Crystal & Space group & System & Theory & Remark & Specific surface energy [J m-2] \\
\hline
AlSb & P4$_2$/mnm, #136 & (100) surface plane, film thickness 11.2 Å & HISS+SOC & doubtful: it includes the strain energy of another functional's geometry & 0.52 \\